cubic Sc3InO6 in Ia-3; hybrid DFT (HSE06); calculated lowest direct bandgap: 4.77 eV
tetragonal K2HgSnS4 in I-42m, interstitial Ag atom; r2SCAN+rVV10; volume change on inserting one Ag atom: 33.6 Å^3
KBa7Bi3Te3 in R3, (11-20) surface; r2SCAN+rVV10; surface energy σ: 0.62 J m-2
monoclinic Sn2AsTe in P2/m; r2SCAN+rVV10; elastic shear modulus: 14 GPa; modulus of elasticity: 37 GPa
(110)-oriented monoclinic Na6LiAl3Ge2O12 surface in Pc; DFT (r2SCAN); surface energy σ: 1.14 J m-2
orthorhombic Zn3BeTe4 in Pmn2_1; r2SCAN+rVV10; ρ_calc: 5.59 g/cm^3; signed distance to the hull of all other phases (positive above): 10 meV atom⁻¹; crystal binding energy relative to isolated atoms: 2.87 eV atom⁻¹
tetragonal HfBi in P4/nmm; DFT (r2SCAN); calculated bandgap: 0.00 eV
pyrochlore Ca2Nb2O7, ion: Cu, by: interstitial, directions: 1; a search for hops corrected in HSE06 (with a learned potential, which alone relaxed some or all structures); HSE06-calculated migration energy E_m of Cu_i along the easiest route: 1.74 eV
monoclinic YB3O6 in P2_1/c; DFT (r2SCAN); elastic shear modulus: 56 GPa; modulus of elasticity: 148 GPa
cubic LiBiSe2 in Fd-3m; r2SCAN+rVV10; average volume per atom: 24.0 A^3/atom
Pb2HfSnO6 in R3, (01-12) surface; DFT (r2SCAN); surface energy σ: 1.05 J m-2
monoclinic CuBSe2 in P2_1/c; HSE06+D3; magnetic moment per atom: 0.00 μB/atom